DFT-r2SCAN predicts that I on the Br site (IBr) in YbOBr in P4/nmm (site fraction 1/8) (remark: 4f levels left out) has a calculated occupied-unoccupied gap of 4.572 eV. DFT-r2SCAN predicts that Hf3ZrW2Si6C12 in P31m has a ρ of 7.176 g cm⁻³, an average nearest-neighbour interatomic distance of 1.958 Å, a lattice constant a of 5.642 Å, a unit-cell edge length c of 10.97 Å, a mean bond length at the Zr site for 4-fold coordination of 2.198 Å and a mean bond length at the W site for 4-fold coordination of 1.997 Å. N12 gives Br on the C site (BrC) in rhombohedral Ni$_{3}$C (site fraction 1/8) a ΔE$_{sub}$ of 3.66 eV. MACE-MPA-0 (machine-learned potential) gives V$_{5}$Cr$_{4}$Zn in P4/mmm an isotropic shear modulus μ (Hill approximation) of 74.41 GPa, an isotropic Young's modulus in the Voigt–Reuss–Hill (VRH) scheme of 198.6 GPa, a C$_{11}$ of 359.9 GPa, a C$_{12}$ of 128.2 GPa, a C$_{13}$ of 135.2 GPa and a C$_{33}$ of 289.6 GPa. HISS gives V$_{2}$CrMn in Fm$\bar{3}$m a calculated bandgap of 0.00 eV. DFT-PBEsol gives Mg on the Zn site (MgZn) in BaZnPb in P6$_{3}$/mmc (site fraction 1/8) a ΔE$_{sub}$ of -0.02 eV. SCAN+rVV10 gives the (111) surface of Rb2PdI6 in Fm-3m (12.8 Å film) an ionization energy of 5.72 eV. DFT-PBEsol predicts that Cr on the Fe site (CrFe) in cubic BaFeO$_{3}$ in Pm$\bar{3}$m (site fraction 1/7) has a ΔE$_{sub}$ of -2.14 eV. SevenNet-0 (machine-learned potential) gives Sr$_{2}$RuRhSi$_{2}$ in P$\bar{4}$m2 a bulk modulus K of 33 GPa. HISS predicts that Ta2WMoP4 in P-6m2 has a DOS within ~0.2 eV of E$_{F}$ of 0.373 states/eV per atom. DFT-r2SCAN predicts that a neutral Te vacancy (VTe) (next to 4 Hg) in ordered Cd$_{0.25}$Hg$_{0.5}$Zn$_{0.25}$Te in R3m (calculated in a cell of 32 atoms) has an average displacement of first-nearest-neighbor atoms away from the defect site of -0.506 Å and a largest displacement magnitude among host-lattice atoms of 1.171 Å. DFT-HSE06 predicts that Se(Te) in AuPt2Te3 in P-3m1 (1 in 18) (remark: doubtful: it includes the strain energy of another functional's geometry) has a ΔE$_{sub}$ of 0.02 eV. DFT-r2SCAN predicts that Ca on the Nb site (CaNb) in A15 Nb$_{3}$Au (site fraction 1/24) has a DOS within ~0.4 eV of E$_{F}$ of 1.045 states/eV per atom. DFT-PBEsol predicts that a neutral Al vacancy (VAl) in HfAuAl in P6$_{3}$/mmc (36-atom cell, chemical potentials of the pure elements) (remark: doubtful: the cell's symmetry or starting geometry may have kept it from a lower structure) has an energy of formation of 1.71 eV. MGGAC predicts that a thin (110)-oriented layer of YScAgCu (≈10-Å-thick layer) has a DOS within ~0.2 eV of E$_{F}$ of 0.887 states/eV per atom. DFT-r2SCAN gives Li2PbGeCl6 in R3 a volume per atom of 24.6 Å³ per atom. DFT-r2SCAN predicts that CsKPtTe$_{2}$ in Imm2 (remark: doubtful) has an electron band mass of 0.50 mₑ. DFT-r2SCAN gives BaSrAu4 in Immm a DOS within ~0.2 eV of E$_{F}$ of 0.292 states/eV per atom. PET-MAD-S 1.6 (machine-learned potential) predicts that NbWB in P21/m has a volume per atom of 12.9 Å³ per atom. DFT-r2SCAN gives BaAuZnIn(11$\bar{2}$0) surface in R3m (9.1 Å thin film) a surface formation energy of 0.62 J/m^2. DFT-PBEsol predicts that AgAl$_{7}$(11$\bar{2}$0) surface in R$\bar{3}$m (4.3 Å thin film) has a DOS within ~0.2 eV of E$_{F}$ of 0.427 states/eV per atom. DFT-r2SCAN gives neutral interstitial H ($\mathrm{H_{i}}$) in PtPd$_{3}$In$_{4}$ in R$\bar{3}$m (calculated in a cell of 32 atoms) a largest displacement magnitude among host-lattice atoms of 0.109 Å. DFT-r2SCAN gives neutral interstitial O ($\mathrm{O_{i}}$) in hexagonal HfB$_{2}$ (calculated in a cell of 24 atoms) a largest displacement magnitude among host-lattice atoms of 0.180 Å. DFT-r2SCAN predicts that As on the Se site (AsSe) in K$_{2}$PbSSe in P$\bar{1}$ (site fraction 1/6) has a calculated widest DOS gap near the Fermi level E$_{F}$ of 0.932 eV and a calculated occupied-unoccupied gap of 0.268 eV. DFT-PBEsol predicts that Mg$_{2}$FeGa$_{3}$(10$\bar{1}$0) surface in P6$_{3}$/mmc (13.5 Å thin film) has a surface formation energy of 0.86 J/m^2. HSEsol predicts that the (311) surface of IrSn2 in Fm-3m (7.7 Å film) has a DOS within ~0.2 eV of E$_{F}$ of 0.578 states/eV per atom. DFT-PBEsol gives a neutral C vacancy (next to 3 Hf and 3 Mo) in Hf4MoC3N2 in R-3m (30-atom cell) a DOS within ~0.4 eV of E$_{F}$ of 0.272 states/eV per atom. optB88-vdW predicts that a two-dimensional crystal of ordered HfS$_{0.5}$Se$_{1.5}$ in Pmn2$_{1}$ (N = 2 layers) (remark: doubtful) has an EA of 5.21 eV. HSE03 gives the (100) surface of Ba2IrO4 in I4/mmm (8.0 Å film) a work function of 3.47 eV. DFT-r2SCAN gives Rb$_{4}$PtAs$_{2}$ in R$\bar{3}$m a volume per atom of 40.1 Å³ per atom. SG4 gives Ti on the Pd site (TiPd) in TaPd in P4/nmm (site fraction 1/16) a DOS within ~0.4 eV of E$_{F}$ of 0.692 states/eV per atom. DFT-r2SCAN predicts that a neutral K vacancy (VK) (site 1 of 2) in K$_{2}$CdPbO$_{4}$ in P2/m (32-atom cell, chemical potentials of the pure elements) has an energy of formation of 3.55 eV.